Task: estimate the r²SCAN result for neutral S on the P site in Y6SnP2S3 (space group #2) (36-site supercell, all Δμ = 0 relative to the elemental phases).
Answer: formation energy -0.70 eV

Q: What does HSE give for a neutral vacancy on the In sublattice in AgInGeSe4 (space group #82) (35-site supercell, all Δμ = 0 relative to the elemental phases) (remark: doubtful: it includes the strain energy of another functional's geometry)?
A: The formation energy is 3.64 eV.

Q: What does LDA give for neutral In on the Ga site (site 2 of 7) in ordered In0.125Ga0.875As (space group #6) (32-site supercell, all Δμ = 0 relative to the elemental phases) (remark: doubtful: it includes the strain energy of another functional's geometry)?
A: The formation energy is 0.19 eV.

Task: estimate the optB88-vdW result for a neutral Sb interstitial in Sn3Sb4 (space group #215) (28-atom cell, Sb-rich growth conditions).
Answer: formation energy 1.74 eV